DFT results

With r²SCAN+rVV10, we obtain for CuMnIn₂Te₄ (#121) a calculated E_g of 0.00 eV.
Calculations on LaRhN₃ (#65) with HSE06 yield a calculated E_g of 0.00 eV.